{"compound": "silanol-terminated SiO2(101) in the α-cristobalite structure, α_OH = 4.9 OH/nm² (single silanols only)", "system": "reaction O-H* + Sn(tBu)(NMe2)3 → O-Sn(tBu)(NMe2)2* + HNMe2 (first ligand exchange), surface supercell of 1.63 nm²", "method": "r²SCAN+rVV10", "remark": "not checked against measurements", "adsorption energy prior to reaction, negative for binding [eV]": -1.42, "E_rxn (separated products vs. separated reactants) [eV]": -1.57, "best-site reaction energy including product desorption, from separated reactants to separated products (best of the sites found) [eV]": -1.72, "product-complex energy relative to the separated reactants (products adsorbed, not yet desorbed) [eV]": -2.01, "energy required to desorb the gaseous product [eV]": 0.44}
{"compound": "Si(100)-(2×1), with one F on each dimer atom", "system": "etch step (*Si)2(*SiF)Si• + Cl2(g) → (*Si)2(*SiF)SiCl + Cl(g) (the dangling bond taking Cl from Cl2), 1.18 nm² cell", "method": "rev-vdW-DF2//r²SCAN+rVV10", "remark": "not checked against measurements; without the halogen atom's spin-orbit coupling", "pre-reaction adsorption energy, negative for a bound state [eV]": -0.28}